First-principles data

Calculations on Na3H3I2ClBr3 in Cm, monoclinic with PBEsol yield a mean bond length at the Na site for 4-fold coordination of 3.012 angstrom.
With r²SCAN, we obtain for Ba4NaCuO6 in C2/m a mean bond length at the Na site for 4-fold coordination of 2.309 angstrom and a mean bond length at the Cu site for 4-fold coordination of 1.861 angstrom.
With HSE06, we obtain for Na2CdSnS3Se in Cm a mean bond length at the Na site for 4-fold coordination of 2.766 angstrom.
With HSE06, we obtain for Ba2La2NaAgS6 in Amm2, orthorhombic a mean bond length at the Na site for 4-fold coordination of 2.600 angstrom.